Simulation summary

NH2/OH/NH-terminated a-Si2N2O (1.7, 3.4 and 3.4 groups/nm², respectively), etch step (*NH)(*O)SiF2 + HCl(g) → (*NH)SiClF2 + *OH (HCl breaking the Si-O back bond; once the site has reacted with 1 HF), at the Si that starts bonded to F at 1.58, F at 1.60, O at 1.62 and N at 1.68 Å, whose 1.62 Å bond breaks, 1.18 nm² cell | r²SCAN+rVV10 (remark: not checked against measurements; a proton is already shared or passed in the adsorbed state; one patch of a glass that a learned potential made; one site of one small amorphous model; the surface is metastable, as it has a lower form) | adsorption energy before reaction (negative if bound): -0.95 eV
(0001) surface of β-Si3N4 terminated by F (6.0 nm⁻²) and NH (6.0 nm⁻²), etch step H(g) → H (on the site's own Si), with the surface's N-Si parted (the first reaction of H• near the Si-N back bond (to *NH) of (*N)2(*NH)SiF), 1.50 nm² cell | RPBE//r²SCAN+rVV10 (remark: not checked against measurements) | adsorption energy before reaction (negative if bound): 0.13 eV | reaction energy (from the separated reactants to the product): 1.00 eV
4H-SiC(0001), with one H on each top Si atom, etch step (*C)3Si• + SF4(g) → (*C)3SiF + SF3(g) (the dangling bond taking F from SF4), 0.98 nm² cell | HSE06-D3(BJ)//r²SCAN+rVV10 (remark: not checked against measurements; on the hexagonally stacked one of this polytype's two terraces) | adsorption energy before reaction (negative if bound): -0.35 eV | reaction energy (from the separated reactants to the adsorbed products, before desorption): -2.77 eV
bare α-Al2O3(1-102), etch step *Al + *OH + HF(g) → *Al-F + H2O(g) (HF turning OH into H2O; once the site has reacted with 1 HF), 1.22 nm² cell | r²SCAN+rVV10 (remark: not checked against measurements) | adsorption energy before reaction (negative if bound): -1.55 eV | reaction energy (from the separated reactants to the separated products): 1.88 eV | reaction energy (from the separated reactants to the adsorbed products, before desorption): -0.68 eV
ScF3(100) at its fivefold site, ligand transfer F* + SiBr4 → Br* + SiFBr3, which hands Br to a top Sc atom (originally bonded to 5 F), 1.62 nm² cell | RPBE//r²SCAN+rVV10 (remark: not checked against measurements) | adsorption energy before reaction (negative if bound): 0.85 eV | reaction energy (from the separated reactants to the separated products): -0.17 eV | reaction energy (from the separated reactants to the adsorbed products, before desorption): 0.44 eV | desorption energy of the gaseous product: -0.61 eV
α-cristobalite SiO2(101) with 4.9 single silanols per nm², reaction Sn-O-H* + ZnEt2 → Sn-O-ZnEt* + C2H6 (next cycle's ligand exchange; following O-H* + SnCl4 → O-SnCl3* + HCl and then O-SnCl3* + H2O → O-SnCl2(OH)* + HCl and then O-SnCl2(OH)* + H2O → O-SnCl(OH)2* + HCl and then O-SnCl(OH)2* + H2O → O-Sn(OH)3* + HCl; the grafted Sn is bonded to one O and one OH of the surface), 1.63 nm² cell | rev-vdW-DF2//r²SCAN+rVV10 (remark: not checked against measurements; the starting surface has a lower form) | adsorption energy before reaction (negative if bound): -0.66 eV | reaction energy (from the separated reactants to the separated products): -1.34 eV | reaction energy (from the separated reactants to the separated products, at the best site found): -1.47 eV | reaction energy (from the separated reactants to the adsorbed products, before desorption): -1.59 eV | desorption energy of the gaseous product: 0.24 eV
(100) surface of LiF, ligand transfer F* + Zn(C2H5)2 → C2H5* + ZnF(C2H5), which hands C2H5 to a top Li atom (originally bonded to 5 F), 1.18 nm² cell | HSE06-D3(BJ)//r²SCAN+rVV10 (remark: not checked against measurements) | adsorption energy before reaction (negative if bound): -0.72 eV | reaction energy (from the separated reactants to the separated products): 2.41 eV
OH-Si(111) (every atop Si site bearing one OH), etch step (*Si)3Si(OH) + H2O(g) → (*Si)2Si(OH)2 + *SiH (H2O breaking the Si-Si back bond), 1.15 nm² cell | RPBE//r²SCAN+rVV10 (remark: not checked against measurements) | adsorption energy before reaction (negative if bound): -0.38 eV | reaction energy (from the separated reactants to the product): 0.34 eV
clean GaAs(110), reaction SiH3(NiPr2) → SiH3* + NiPr2* (dissociative adsorption), 1.35 nm² cell | HSE06-D3(BJ)//r²SCAN+rVV10 (remark: not checked against measurements) | adsorption energy before reaction (negative if bound): -1.00 eV | reaction energy (from the separated reactants to the product): -0.70 eV | reaction energy (from the separated reactants to the product, at the best site found): -0.75 eV
defective monolayer MoS2 (one top-layer V_S per 16 top S sites), etch step CF3I(g) → I and CF3, at the surface (CF3I breaking its C-I bond), 1.40 nm² cell | HSE06-D3(BJ)//r²SCAN+rVV10 (remark: not checked against measurements) | adsorption energy before reaction (negative if bound): -0.53 eV | reaction energy (from the separated reactants to the product): -0.54 eV
fluorinated β-Ga2O3(010) with surface densities of 2.9 nm⁻² terminal F and 8.7 nm⁻² bridging F, etch step *GaF3 + HCl(g) → *GaF3-Cl + H (on 1 O), where Cl is shared with Ga (HCl splitting its H-Cl bond), 1.37 nm² cell | r²SCAN+rVV10 (remark: not checked against measurements; the surface is metastable, as it has a lower form) | adsorption energy before reaction (negative if bound): -0.76 eV | energy of the same dissociation (from the separated reactants to its lowest product found, which may be bonded otherwise than in the equation): -1.10 eV
hydroxylated bixbyite Y2O3(111), with 3.1 bridging OH per nm², reaction OH* + N2H4 → NHNH2* + H2O (surface group's replacement), 1.94 nm² cell | HSE06-D3(BJ)//r²SCAN+rVV10 (remark: not checked against measurements) | adsorption energy before reaction (negative if bound): -1.29 eV | reaction energy (from the separated reactants to the separated products): 0.28 eV | reaction energy (from the separated reactants to the separated products, at the best site found): 0.13 eV | reaction energy (from the separated reactants to the adsorbed products, before desorption): -0.49 eV | desorption energy of the gaseous product: 0.78 eV